zinc-blende GaAs [F-43m], As on Ga's site next to Sn on Ga's site, charge 0, spin 1/2, about Cs symmetry, nucleus: As with 3 Ga at 2.44 to 2.45 Å and 1 As at 2.51 Å, 2.51 Å from the atom with the most spin / PBEsol on HSE06 geometries (remark: the isotropic part lacks core polarization; in a test radical the isotropic part was over 25% off the all-electron value) / A_iso(⁷⁵As) 62.8 MHz / ⁷⁵As dipolar hyperfine coupling A_dip (A∥ = A_iso + 2A_dip) 22.6 MHz